According to r²SCAN+U, KLa₂CuO₄ (space group P3̄m1, no. 164) has a volume per atom of 18.4 Å3/atom.
According to r2SCAN, Zn₂SnGeP₄ (space group I4̄, no. 82) has a calculated density of 4.36 g/cm3, an energy above the lowest-energy combination of other phases of 7 meV atom⁻¹ and a cohesive energy per atom of 3.23 eV/atom.